- amorphous 5:1:6 indium-gallium-zinc oxide, In atom (neighbours O at 2.11, 2.13, 2.16, 2.19 and 2.21 Å; nearest metal Zn at 3.17 Å; 2.5 Å from the defect) at interstitial H (charge +1; as a hydroxyl; nearest metals Zn at 2.5 Å, In at 2.5 Å, Ga at 2.6 Å, Zn at 2.7 Å and Zn at 3.0 Å): LAK ΔSCF on r2SCAN geometries (remark: not checked against measurements; a learned potential made the glass; includes a lasting rearrangement of the glass; without the cell's charged background, about 0.2 eV higher per unit of positive charge) core-level In 3d binding-energy shift (relative to its element's mean in the defect-free film) 0.57 eV
- amorphous 4:1:1 indium-gallium-zinc oxide, In atom (neighbours O at 2.06, 2.10, 2.10, 2.11 and 2.45 Å; nearest metal Ga at 3.01 Å; 2.39 Å from the defect) at an O vacancy (charge +2; the missing O was bonded to 3 In and 1 Ga; nearest metals In at 2.2 Å, In at 2.3 Å, In at 2.4 Å, Ga at 2.4 Å and In at 3.1 Å): r2SCAN ΔSCF (remark: not checked against measurements; a learned potential made the glass; without the cell's charged background, about 0.2 eV higher per unit of positive charge) core-level In 3d binding-energy shift (relative to its element's mean in the defect-free film) 0.63 eV
- amorphous SiO2 on amorphous InGaZnO4, In atom (bonded to 5 O at 1.98 to 2.24 Å; 2.9 Å from the defect's centre; 0.2 Å into the amorphous SiO2 from the interface) at an O vacancy with added H (charge +1; 0.4 Å into the amorphous SiO2 from the interface) in a stack: r2SCAN ΔSCF on HSE06 geometries (remark: atoms' shifts narrowly missed their lab check; one small model of the interface; includes this model's interface dipole) core-level In 3d binding-energy shift (relative to the mean line inside the amorphous InGaZnO4 without the defect) 0.89 eV
- a-InGaZnO₄, In atom (with a share of the trapped electrons; neighbours O at 2.07, 2.18 and 2.38 Å; nearest metal Ga at 2.81 Å; 4.03 Å from the defect) at an O vacancy holding one H (charge -1; as H on metal; the missing O was bonded to 3 In and 1 Zn; nearest metals In at 2.1 Å, Zn at 2.3 Å, In at 2.5 Å, In at 2.8 Å and Ga at 3.0 Å): r2SCAN ΔSCF (remark: not checked against measurements; a learned potential made the glass; it may ionize in a larger cell; metals trap two of the electrons, and in HSE06 such forms are almost never as stable as charge +1; includes a lasting rearrangement of the glass; without the cell's charged background, about 0.2 eV higher per unit of positive charge) core-level In 3d binding-energy shift (relative to its element's mean in the defect-free film) -0.48 eV
- amorphous 2:2:1 indium-gallium-zinc oxide, In atom (neighbours O at 2.02, 2.06, 2.15, 2.22 and 2.53 Å; nearest metal Ga at 2.98 Å; 3.55 Å from the defect) at interstitial H (charge +1; as a hydroxyl; nearest metals Ga at 2.3 Å, Ga at 2.5 Å, Zn at 2.6 Å, In at 2.7 Å and Zn at 3.2 Å): r2SCAN ΔSCF (remark: not checked against measurements; a learned potential made the glass; without the cell's charged background, about 0.2 eV higher per unit of positive charge) core-level In 3d binding-energy shift (relative to its element's mean in the defect-free film) 0.68 eV
- amorphous 5:1:3 indium-gallium-zinc oxide, In atom (neighbours O at 2.07, 2.08, 2.12 and 2.15 Å; nearest metal Zn at 3.04 Å; 2.39 Å from the defect) at an O vacancy (charge +2; the missing O was bonded to 2 In and 1 Zn; nearest metals Zn at 2.0 Å, In at 2.4 Å, In at 2.5 Å, In at 3.4 Å and In at 3.5 Å): LAK ΔSCF on r2SCAN geometries (remark: not checked against measurements; a learned potential made the glass; without the cell's charged background, about 0.2 eV higher per unit of positive charge) core-level In 3d binding-energy shift (relative to its element's mean in the defect-free film) 0.77 eV
- amorphous In-Zn oxide (In:Zn = 1:1), In atom (with a share of the trapped electrons; neighbours O at 2.13, 2.20, 2.25 and 2.26 Å; nearest metal In at 2.97 Å; 1.69 Å from the defect) at an O vacancy (charge 0; the missing O was bonded to 2 In and 1 Zn; nearest metals In at 1.7 Å, Zn at 1.7 Å, In at 1.8 Å, Zn at 3.4 Å and Zn at 3.5 Å): LAK ΔSCF on r2SCAN geometries (remark: not checked against measurements; a learned potential made the glass) core-level In 3d binding-energy shift (relative to its element's mean in the defect-free film) -0.28 eV
- a-HfO₂-coated a-InGaZnO₄, In atom (bonded to 5 O at 2.07 to 2.21 Å; 2.6 Å from the defect's centre; 4.5 Å into the amorphous InGaZnO4 from the interface) at an O vacancy (charge +2; 5.2 Å into the amorphous InGaZnO4 from the interface) in a stack: PBEsol ΔSCF on HSE06 geometries (remark: atoms' shifts narrowly missed their lab check; one small model of the interface; includes a wider rearrangement of the stack; atoms move off their sites) core-level In 3d binding-energy shift (relative to the mean line inside the amorphous InGaZnO4 without the defect) 0.30 eV, initial-state part of the In 3d shift (relative to the mean line inside the amorphous InGaZnO4 without the defect) 0.34 eV, final-state (screening) part of the In 3d shift (relative to the mean line inside the amorphous InGaZnO4 without the defect) -0.04 eV